Simulation summary

r²SCAN gives the F$_{\mathrm{C}}$-Ga$_{\mathrm{Si}}$ associate in 4H-silicon carbide (in its lowest form at each charge) (remark: not checked against measurements) a P$_{min}$ (q = +2, E$_{F}$ at VBM), lowest principal value of the elastic dipole tensor P$_{ij}$ (P > 0 for expansion) of 6.3 eV, an intermediate principal value of the force dipole tensor (elastic dipole, positive for dilation of the crystal) in the +2 charge state, E$_{F}$ at the valence band top of 12.3 eV and an elastic dipole tensor, max. principal value (q = +2, E$_{F}$ at VBM, > 0 for expansion) of 12.7 eV.
HSE06 predicts that the Zn$_{\mathrm{Ga}}$-Li$_{\mathrm{i}}$ associate in hexagonal gallium nitride (in its lowest form at each charge) (remark: not checked against measurements) has an algebraically smallest eigenvalue of P$_{ij}$, the elastic dipole tensor, in the 0 charge state (positive if the crystal expands) of 6.5 eV, a median of the three elastic dipole tensor eigenvalues for the defect with charge 0 (positive when the crystal tends to expand) of 7.0 eV and a highest principal component of the elastic dipole tensor, P$_{max}$ (charge state 0, positive for expansion of the host) of 8.0 eV.